DFT results

r²SCAN predicts that a Zn atom (bonded to 4 O at 1.88 to 2.17 Å) in a-InGaZnO (In:Ga:Zn = 2:1:3) (melt-quench model no. 2, without defects) (remark: such values missed their lab check; a learned potential made the glass) has a quadrupole coupling C_Q of ⁶⁷Zn of -32.2 MHz and a field-gradient asymmetry η of 0.72.
rev-vdW-DF2 gives Mo(CH3NCH2)(N(CH3)2)3 adsorbed on Si-terminated Mo3Si(110) a shortest bond from adsorbate Mo to surface Mo of 2.49 Å, a shortest bond from adsorbate Mo to surface Si of 2.72 Å, a shortest bond from adsorbate C to surface Mo of 2.34 Å, a shortest bond from adsorbate N to surface Si of 1.76 Å, a Mo-C bond length within the adsorbate of 2.51 Å and a longest C-N bond length within the adsorbate of 1.48 Å.
rev-vdW-DF2 gives SiCl2 on the (211) surface of rhodium precovered with 23.4 silicon atoms per nm² (A = 1.07 nm²) (remark: the surface itself rearranges; the layer rearranges into a lower form than its reference; an adsorbed state may be short-lived; the layer has a lower arrangement that the search missed) a shortest bond from adsorbate Si to surface Si of 2.37 Å and a Cl-Si bond length within the adsorbate of 2.09 Å.
HSE06 + Boltzmann transport with a constant mean free path gives marcasite-type cobalt diantimonide (relaxed using the r2SCAN functional, c the shortest axis and b the longest) (remark: the same calculation in r2SCAN missed its lab check; so anisotropic that a polycrystal's value can lie far from the mean) an apparent carrier density from the size of the mean Hall coefficient at 295 K of 0.685 ×10²² cm⁻³ and a Hall mobility at 295 K per nm of mean free path of 3.68 cm²/(V s).
r²SCAN predicts that an O atom (bonded to 3 In and 1 Zn; 2.96 Å from the defect) at an O vacancy holding one H (charge +1; as H on metal; the missing O was bonded to 1 In and 3 Zn; nearest metals Zn at 1.9 Å, Zn at 2.3 Å, In at 2.6 Å, Zn at 2.9 Å and Ga at 3.2 Å) in amorphous InGaZnO4 (cooled at 270 K/ps) (remark: such values missed their lab check; a learned potential made the glass; includes a lasting rearrangement of the glass) has a quadrupole coupling C_Q of ¹⁷O of -2.05 MHz and a field-gradient asymmetry η of 0.64.
r²SCAN on r²SCAN+rVV10 geometries predicts that a surface Si atom (bonded to 3 Co and 3 Si, and to C of the adsorbate; 0.1 Å below the adsorbate-free surface's top heavy atom) beside intact adsorbed pyrrole on clean Si-Co-Si trilayer-terminated CoSi2(111) (adsorbed at a surface density of 0.91 × 10¹⁴ per cm²) has a Bader charge of Si (ground state) of 0.75 e and a Bader charge of Si (with the core hole, counting its charge) of -0.19 e.
r²SCAN+SOC predicts that Sc2Au2Sn [P4/mbm] (DFT-r2SCAN optimised crystal structure) has a product ρλ of resistivity and mean free path (constant mean free path, along a) of 46.2 ×10⁻¹⁶ Ω m², a product ρλ of resistivity and mean free path (constant mean free path, along c) of 8.79 ×10⁻¹⁶ Ω m² and a product ρλ of resistivity and mean free path (constant mean free path, from the conductivity's mean over directions) of 19.1 ×10⁻¹⁶ Ω m².
r²SCAN-D4//ωB97X-D3(BJ) gives the gas-phase dissociative ionization e⁻ + Si(NsBu2) → Si + NsBu2⁺ (rearranged) + 2 e⁻ (remark: not checked against measurements) a thermochemical threshold energy at 0 K of 8.29 eV.
harmonic transition-state theory on RPBE//rev-vdW-DF2 gives the reaction Al(CH3CH(CH2)CH3)3* + Ni(tmeda)Cl2* → Al(CH3CH(CH2)CH3)3Cl* + Ni(tmeda)Cl* on Al/Ni-terminated NiAl(110) (tmeda: tetramethylethylenediamine) (remark: only an estimate, as no saddle converged) a log10 of the forward rate constant in s⁻¹ (200 °C, per site at unit coverages) of 0.4, a log10 of the forward rate constant in s⁻¹ (300 °C, per site at unit coverages) of 2.3, a log10 of the forward rate constant in s⁻¹ (400 °C, per site at unit coverages) of 3.6 and a log10 of the backward rate constant in s⁻¹ (300 °C, per site at unit coverages) of -2.1.
r²SCAN on r²SCAN+rVV10 geometries gives a C atom (bonded to 2 H, N and C; one of 2 alike) of intact adsorbed trimethyl(pyrrolidino)silane on OH-terminated m-HfO2(-111) (terminal OH: 2.3 nm⁻², bridging OH: 2.3 nm⁻²) (adsorbed at a surface density of 0.76 × 10¹⁴ per cm²) a Bader charge of C (ground state) of 0.24 e, a Bader charge of C (with the core hole, counting its charge) of -0.77 e, an adsorbate's gain of Bader electrons with the core hole (which overstates the charge transfer) of 0.11 and a range of the initial-state C 1s shifts over the like atoms (highest less lowest) of 0.12 eV.
PBEsol predicts that substitutional B on the Ga site in gallium phosphide (neutral charge state) has a distance from B to P (the 4 nearest P) of 2.07 Å and a stretching force constant between B and P (the 4 nearest P) of 4.8 eV/Å².
RPBE//rev-vdW-DF2 gives the H-transfer step from adsorbed H2O to the Ru(10-15) surface, H2O* → OH* + H* an activation barrier from the adsorbed reactant of 0.69 eV and an energy of the transition state relative to the gas-phase reactant of 0.29 eV.
B3LYP-D4/C-PCM gives Si–Ge bond oxidation by aqueous HO2⁻ in the Si(OSiH3)2(GeH3)-GeH3 cluster model of native-oxide-covered SiGe (stepwise oxidation mechanism, 3 additional explicit waters, etchant concentration 1 mol/L) (remark: this method missed its lab check; rough, as its top isn't a saddle; ωB97M-V's barriers for Ge and SiGe are far above those from measured etch rates) a Gibbs energy rise at 25 °C (between the two points that set ωB97M-V's barrier) of 33.1 kJ/mol.
harmonic transition-state theory on rev-vdW-DF2 predicts that Mo(HI)(NH)I3* → Mo(NH)I3* + HI* on the Mo/N-terminated β-Mo2N(001) surface (remark: this method missed its lab check on barriers; the program warned about an electronic state; only an estimate, as no saddle converged) has a log10 of the forward rate constant in s⁻¹ (200 °C) of 10.4, a log10 of the forward rate constant in s⁻¹ (300 °C) of 10.7, a log10 of the forward rate constant in s⁻¹ (400 °C) of 10.9 and a log10 of the backward rate constant in s⁻¹ (300 °C, per site at unit coverages) of 6.7.
ωB97M-V//ωB97X-D3(BJ) gives loss of Br⁻ from gaseous CrBr3⁻ to give CrBr2 (remark: not checked against measurements) a dissociation energy at 0 K of 2.88 eV.
PBEsol predicts that interstitial B in the stack Mo(110)/amorphous SiO2/Mo(110), with 1.8 additional O/nm² (1.7 Å from the outermost electrode layer at interface 1, areal density 8.9×10¹³ cm⁻²) (remark: one site in one model; includes a wider rearrangement of the stack; another form of the defect shifts it differently; only its sign was checked against measurements) has a shift of the electron barrier (positive if the effective work function rises) of -0.24 eV.
optB88-vdW//r²SCAN+rVV10 gives the reaction O-H* + HfCp2Me2 → O-Hf(C5H5)Me2* + CpH (HfCp2Me2 = bis(cyclopentadienyl)dimethylhafnium) on a-Ta2O5 with a surface OH coverage of 4.7 per nm² (supercell area of 1.27 nm²) (remark: r2SCAN+rVV10 missed its lab check on barriers; one patch of a glass that a learned potential made; the slab has a lower form) an activation barrier (from the adsorbed state) of 1.39 eV and a transition-state energy (relative to the separated reactants) of -0.10 eV.
r²SCAN predicts that Cl substituting for Ti at the coincidence interface of C54 TiSi2(001) with Ti-terminated TiN(111) (most stable site, one solute atom per 1.38 nm², matched at 7:19 surface cells, rotated by 4.2°, TiN strained by -3.1% and -3.6%, with a the shortest axis and c the longest) (remark: an idealized interface, with no sites tried inside the TiN; the host has moments that may be an artifact; the interface was relaxed in a higher electronic state) has a shortest Cl-Ti distance from the solute of 2.28 Å, a shortest Cl-Si distance from the solute of 2.85 Å, a Bader charge of the Cl solute of -0.83 e, a Hirshfeld magnetic moment of the Cl solute of 0.00 μB and a Voronoi volume of the Cl solute of 17.9 Å³.
r²SCAN predicts that Hf diffusion by exchange with a vacancy in molybdenum [Im-3m] (replacing molybdenum, with a molybdenum-site vacancy as its partner) (remark: this method missed its lab check on differences between solutes) has an activation energy of diffusion with equilibrium vacancies of 4.44 eV and an activation energy of diffusion at a fixed vacancy concentration of 1.33 eV.
r²SCAN+rVV10 gives the reaction Si-Si + HF → Si-F + H-Si of one molecule with one Si-Si bond in hydrogenated amorphous silicon carbide (SiC:H) with 42% H (modelled as Si40C44H60) (at one 2.4 Å bond picked as typical, with the attacked Si bonded to 1 H, 1 C and 2 Si, and the leaving Si to 3 C and 1 Si at angles of 89°, 111° and 119° to the bond, with the molecule beside it, before it reacts) (remark: the glass is a bond-switching model) a distance from the attacked Si to the leaving Si of 2.41 Å, a distance from the attacked Si to the molecule's F of 4.40 Å, a distance from the molecule's F to the transferred H of 0.96 Å and a distance from the leaving Si to the transferred H of 3.74 Å.
scalar-relativistic r²SCAN gives an isolated pair of neutral Y and Ba atoms (lowest electronic state found, the interaction energy over the bare nuclei's repulsion) (remark: not checked against measurements) a screening function (2.4 Å apart) of 4.9e-05, a screening function (2.6 Å apart) of -2.67e-05 and a screening function (2.8 Å apart) of -6.82e-05.
r²SCAN predicts that Ga diffusing interstitially in aluminum nitride (path: the lowest for long-range travel within one plane, charge +1) (remark: not checked against measurements) has a migration barrier of 0.34 eV.
RPBE on r²SCAN+rVV10 geometries predicts that one Cr atom on free-standing pristine monolayer h-BN (remark: not checked against measurements; assumes that the spin changes freely) has a barrier to pass through the sheet from where it lands of 5.64 eV.
optB88-vdW//rev-vdW-DF2 predicts that SiH3OH* → SiH2OH* + H* on the Si-terminated Mo5Si3(110) surface (remark: not checked against measurements) has a reaction energy (each species adsorbed separately) of -0.72 eV.